Task: estimate the r2SCAN+rVV10 result for C₂H₆CsNO₄S₂ [P2₁/c, No. 14].
Answer: CBM effective mass 0.57 m_e

Task: estimate the r2SCAN+rVV10 result for Ca₄SbI₅ [C2/m, No. 12].
Answer: CBM effective mass 0.47 m_e

Q: What does r2SCAN+rVV10 give for CuPd₂F₆ [C2/c, No. 15]?
A: The CBM effective mass is 18.00 m_e.

Task: estimate the r²SCAN result for Tl2MgSiS4 [I-42m].
Answer: CBM effective mass 0.32 m_e